Calculated properties

cubic MnCo [Pm-3m]; WC; net spin moment 2.00 μB/atom
orthorhombic MnFePd2Ni4 [Pmm2]; PET-OMat-S (machine-learned potential); mean atomic volume 12.4 Å3/atom
orthorhombic Fe3Co [Immm]; PBEsol; electronic density of states near the Fermi level (within about 0.2 eV) 0.629 states/eV per atom; mean Fermi velocity ⟨vF⟩ 4.003 10⁵ m/s; spin polarization P close to the Fermi level -2.05 %; maximum local spin moment 2.550 Bohr magnetons
orthorhombic LaNi4Co [Cmmm]; r2SCAN; calculated Eg 0.00 eV